First-principles data

r2SCAN predicts that Sc5Ga4 (C2/m) has a real part of the dielectric constant at a wavelength of 633 nm of -2.8 and an imaginary permittivity ε″ at 633 nm of 12.
r2SCAN gives AgPd2Mn (#139) a real part of the dielectric constant at a wavelength of 633 nm of -1.5 and an imaginary permittivity ε″ at 633 nm of 29.